{"compound": "H solute at the (10-13)[1-210] STGB in hcp Ru", "system": "1.5 solute atoms per nm²", "method": "r2SCAN", "remark": "this method missed its lab check", "segregation energy at the most favorable segregation site, referenced to the lowest-energy bulk Ru site (negative means segregation is favorable) [eV]": -0.24}